DFT results

dialuminum triselenide (space group Cc) by DFT-r2SCAN → electron Fröhlich coupling constant α 0.69, Fröhlich polaron binding energy for electrons 24.0 meV, large-polaron mass m_pol (electrons) 0.275 m_e, Fröhlich α_h 1.66, large-polaron binding energy E_p (holes) 60.3 meV, effective mass of the large hole polaron 1.966 m_e